When TiHf2O6 [Pbcn, No. 60] is calculated with DFT-r2SCAN, the volume is 11.4 Å³ per atom.
We ran DFT-r2SCAN on Mg2ScSi2 [P2_1/c, No. 14] and found that its density is 2.51 g/cm³, its energy above competing phases is 78 meV/atom, its cohesive energy is 3.75 eV/atom and its states at Fermi level is 0.21 per eV per atom.
We ran DFT-r2SCAN on AuTlS2 [P4/mbm, No. 127] and found that its shear modulus is 12 GPa and its Young's modulus is 33 GPa.
When Fe2SiO5 [I41/amd] is calculated with r2SCAN+U, the density is 4.04 g/cm³ and the energy above competing phases is 54 meV/atom.
When Ta3InN6 [Pbca, No. 61] is calculated with DFT-r2SCAN, the density is 9.97 g/cm³, the energy above competing phases is 244 meV/atom, the cohesive energy is 6.29 eV/atom and the states at Fermi level is 0.11 per eV per atom.
When IrO2 [Pbcn, No. 60] is calculated with r2SCAN+rVV10, the magnetic moment is 0.00 μB per atom.
We ran DFT-r2SCAN on Sn2Ca [R-3m, No. 166] and found that its density is 4.88 g/cm³, its cohesive energy is 3.42 eV/atom and its states at Fermi level is 0.169 per eV per atom.
We ran r2SCANh on Al2AgLiS4 [I-4, No. 82] and found that its formation energy is -1.23 eV per atom.
When Fe2LaSrHO5 [P4/mmm, No. 123] is calculated with derived from the RPA on the spins' coupling (on r2SCAN+U's orbitals), the lead of the best antiparallel order over parallel spins by the RPA is 315 meV per magnetic atom.
When NiGe6 [R-3m] is calculated with DFT-r2SCAN, the volume is 20.3 Å³ per atom.
When Chevrel-phase Mo3S4 is calculated with r2SCAN+rVV10, the formation energy is -0.78 eV per atom.
We ran r2SCAN+rVV10 on K2CuTiO4 [P-4n2] (remark: the magnetic order is undecided) and found that its largest atomic moment is 0.66 μB, its magnetisation is 0.09 T and its lead of parallel spins over the best other order is 0.0 meV per magnetic atom.
We ran DFT-HSE06 on CrMn2S3 [C2/c, No. 15] and found that its computed least direct gap is 2.19 eV and its density is 4.10 g/cm³.
We ran DFT-r2SCAN on Co4Cr2P3 [P-6, No. 174] and found that its volume is 11.2 Å³ per atom.
When In3AgCu2 [R-3m, No. 166] is calculated with DFT-r2SCAN, the volume is 18.8 Å³ per atom.
When Ir2Mn4H11 [P1, No. 1] is calculated with DFT-r2SCAN, the volume is 8.4 Å³ per atom.
When W4HfN5 [R-3m, No. 166] is calculated with DFT-r2SCAN, the magnetic moment is 0.00 μB per atom.
We ran DFT-HSE06 on Ba2Zn11Mn2As2Te6Se6 [P-4m2] and found that its computed least direct gap is 1.30 eV and its computed band gap with spin-orbit coupling is 1.27 eV.
When TaSnO3 [C2, No. 5] is calculated with DFT-r2SCAN, the density is 6.91 g/cm³, the energy above competing phases is 108 meV/atom, the cohesive energy is 6.31 eV/atom and the states at Fermi level is 0.01 per eV per atom.
When Be2Fe3Gd [P6/mmm, No. 191] is calculated with DFT-r2SCAN, the density is 7.12 g/cm³, the energy above competing phases is 83 meV/atom, the cohesive energy is 4.30 eV/atom and the states at Fermi level is 0.65 per eV per atom.
We ran DFT-r2SCAN on Na2RaSiO4 [I-42m] (remark: the crystal is unstable) and found that its energy to give off solid SiO2 is 2.33 eV per formula unit of SiO₂.
When NbInBiTe5 [P3, No. 143] is calculated with r2SCAN+rVV10, the volume is 32.5 Å³ per atom.
We ran DFT-r2SCAN on Ru2CaSe5 [P-1, No. 2] and found that its density is 6.48 g/cm³, its energy above competing phases is 174 meV/atom and its cohesive energy is 4.21 eV/atom.
When Mn2GaB2 [Cmmm] is calculated with DFT-r2SCAN, the volume is 9.9 Å³ per atom.